monoclinic InGaPSb (space group P2_1/m, #11), constrained to the InAlPSb lattice by GGA-PBEsol -> mean density of states in a window of roughly ±0.2 eV centred on E_F 0.338 states/eV per atom
trigonal silver copper bromide AgCuBr6 (space group P312, #149) by HSE06 -> mean density of states in a window of roughly ±0.2 eV centred on E_F 0.759 states/eV per atom
Au2AgZn (space group P4/mmm) by LAK -> mean density of states in a window of roughly ±0.2 eV centred on E_F 0.258 states/eV per atom
tetragonal copper nickel aluminum phosphide CuNi4AlP (space group P4/mmm, #123) by HISS -> mean density of states in a window of roughly ±0.2 eV centred on E_F 0.323 states/eV per atom
orthorhombic Ti3Ir2NiZnAl2 (space group Amm2, #38) by r²SCAN -> mean density of states in a window of roughly ±0.2 eV centred on E_F 0.537 states/eV per atom
hexagonal gold selenide Au5Se (space group P-62m, #189) by GGA-PBEsol -> mean density of states in a window of roughly ±0.2 eV centred on E_F 0.186 states/eV per atom, Hill-averaged shear modulus G_H 22.36 GPa, aggregate Young's modulus Y (VRH) 63.88 GPa, c11 181.5 GPa, c12 140.2 GPa, c13 124.4 GPa
Yb6LuScO2 (space group Fm-3m) by rMS-RPBEl -> mean density of states in a window of roughly ±0.2 eV centred on E_F 0.825 states/eV per atom
tetragonal LaMo2Si2C (space group P4/mmm, #123) by LDA -> mean density of states in a window of roughly ±0.2 eV centred on E_F 0.487 states/eV per atom
cubic intermetallic TiAu3 (space group Pm-3m, #221) by MS1 -> mean density of states in a window of roughly ±0.2 eV centred on E_F 0.812 states/eV per atom, average v_F 3.877 10⁵ m/s, spin polarization P close to the Fermi level 41.36 %, largest atomic spin magnetic moment 1.291 Bohr magnetons
orthorhombic intermetallic Ta3Mo (space group Immm, #71) by MS0 -> mean density of states in a window of roughly ±0.2 eV centred on E_F 0.912 states/eV per atom, average v_F 5.007 10⁵ m/s
rhombohedral ZnPbPAs (space group R3m, #160) by v2-sregTM -> mean density of states in a window of roughly ±0.2 eV centred on E_F 0.070 states/eV per atom
cubic tantalum ruthenium germanide TaRu2Ge (space group Fm-3m, #225) by r²SCAN+SOC -> mean density of states in a window of roughly ±0.2 eV centred on E_F 1.301 states/eV per atom, average v_F 1.811 10⁵ m/s
tetragonal intermetallic W2RuNi (space group P4/mmm, #123) by TM -> mean density of states in a window of roughly ±0.2 eV centred on E_F 0.551 states/eV per atom, average v_F 5.058 10⁵ m/s
hexagonal strontium nickel gold phosphide Sr2NiAuP2 (space group P-6m2, #187) by r²SCAN -> mean density of states in a window of roughly ±0.2 eV centred on E_F 0.386 states/eV per atom
NiAs-type ScTe, uniaxial [11-20] strain of +3% by LDA -> mean density of states in a window of roughly ±0.2 eV centred on E_F 0.805 states/eV per atom, E(ε) − E(0) 4.999 meV atom⁻¹, uniaxial stress (+ tensile, − compressive) 1.986 GPa
tetragonal intermetallic LaTi2Ga2 (space group I4/mmm, #139), constrained to the LaSc2Ga2 lattice by WC -> mean density of states in a window of roughly ±0.2 eV centred on E_F 1.072 states/eV per atom, spin polarization P close to the Fermi level 16.69 %, largest atomic spin magnetic moment 0.757 Bohr magnetons
NiCuTe (space group F-43m), -3% biaxial strain in the (001) plane by HSE06 -> mean density of states in a window of roughly ±0.2 eV centred on E_F 0.379 states/eV per atom, average v_F 7.703 10⁵ m/s, E(ε) − E(0) 6.706 meV atom⁻¹, mean in-plane stress σ_∥ (positive = tensile) -2.389 GPa
orthorhombic Ti3Pt2PdIn2Al (space group Amm2, #38) by LDA (remark: doubtful: the average over energy may be far from the value at the Fermi level itself, and can even change the other way) -> mean density of states in a window of roughly ±0.2 eV centred on E_F 0.702 states/eV per atom
Ti4Pd (space group I4/mmm) by GGA-PBEsol -> mean density of states in a window of roughly ±0.2 eV centred on E_F 1.363 states/eV per atom
tetragonal intermetallic ZrAgIn2 (space group P4/mmm, #123) by TM -> mean density of states in a window of roughly ±0.2 eV centred on E_F 0.373 states/eV per atom, average v_F 5.889 10⁵ m/s
tetragonal vanadium gallium germanide V4GaGe (space group P4/mmm, #123), (001) plane strained biaxially by -2% by r²SCAN -> mean density of states in a window of roughly ±0.2 eV centred on E_F 0.679 states/eV per atom, E(ε) − E(0) 11.75 meV atom⁻¹, mean in-plane stress σ_∥ (positive = tensile) -7.222 GPa
rhombohedral intermetallic AuIn2 (space group R-3m, #166) by GGA-PBEsol -> mean density of states in a window of roughly ±0.2 eV centred on E_F 0.407 states/eV per atom, average v_F 11.96 10⁵ m/s
tetragonal intermetallic Y3Rh2In (space group P4/mmm, #123) by optB88-vdW -> mean density of states in a window of roughly ±0.2 eV centred on E_F 0.519 states/eV per atom
Zn3Si (space group P63/mmc), on the lattice of Cu3Si by LDA -> mean density of states in a window of roughly ±0.2 eV centred on E_F 0.303 states/eV per atom
tetragonal molybdenum iron silicide MoFe3Si2 (space group P4/mmm, #123) by GGA-PBEsol -> mean density of states in a window of roughly ±0.2 eV centred on E_F 0.570 states/eV per atom, Hill-averaged shear modulus G_H 150.7 GPa, aggregate Young's modulus Y (VRH) 382.9 GPa, c11 494.2 GPa, c12 141.2 GPa, c13 200.9 GPa
Mo2O3 (space group R-3c) by r²SCAN -> mean density of states in a window of roughly ±0.2 eV centred on E_F 0.139 states/eV per atom
orthorhombic NiGe (space group Pnma, #62), (001) plane strained biaxially by -3% by HSE12s -> mean density of states in a window of roughly ±0.2 eV centred on E_F 0.225 states/eV per atom, mean in-plane stress σ_∥ (positive = tensile) -8.486 GPa
orthorhombic sodium selenide NaSe3 (space group Imm2, #44) by HSE06 -> mean density of states in a window of roughly ±0.2 eV centred on E_F 0.193 states/eV per atom, average v_F 5.595 10⁵ m/s
cubic ruthenium aluminum silicide Ru2AlSi (space group Fm-3m, #225), uniaxial [110] strain of +1% by r²SCAN+rVV10 -> mean density of states in a window of roughly ±0.2 eV centred on E_F 0.393 states/eV per atom, average v_F 6.612 10⁵ m/s
tetragonal Ti2SiC (space group P4/mmm, #123), uniaxial [100] strain of +0.5% by r²SCAN -> mean density of states in a window of roughly ±0.2 eV centred on E_F 0.160 states/eV per atom, average v_F 3.976 10⁵ m/s, E(ε) − E(0) 0.253 meV atom⁻¹, uniaxial stress (+ tensile, − compressive) 1.201 GPa
tetragonal intermetallic Zr2Ag3 (space group P4/nmm, #129) by vdW-DF-cx -> mean density of states in a window of roughly ±0.2 eV centred on E_F 0.641 states/eV per atom
ZrNb4 (space group C2/m) by WC -> mean density of states in a window of roughly ±0.2 eV centred on E_F 1.611 states/eV per atom